DFT results

- Cs₃CuF₆ [P1̄, No. 2], pressurized to 4 GPa: DFT-HSE06 magnetic moment per atom 0.20 μB/atom
- AlB2-type YB₂ [P6/mmm, No. 191]: DFT-r2SCAN ρ(300 K) 14.5 μΩ cm [measured: resistivity 39 μΩ cm (298 K)]
- Sb₂S₂Se [R3̄m, No. 166], pressurized to 3 GPa: optPBE-vdW atomic volume 24.6 A^3/atom
- ReNi₅ [Cmmm, No. 65]: MACE-MPA-0 (machine-learned potential) lowest ω_opt(Γ) (< 0 if imaginary) 143.9 cm^-1